Computed values

Ca2OBr2 (P21/m) | G0W0 with spin-orbit coupling | calculated E_g: 6.24 eV